BaPtO3 (space group P63mc)
functional: DFT-r2SCAN
reaction energy for O2 evolution: 2.28 eV per molecule
relative mass loss Δm/m_0 for the first O2 release step: 3.2 %